* cubic Co₃Ge (Pm3̄m): r²SCAN volume per atom 11.6 Å³ per atom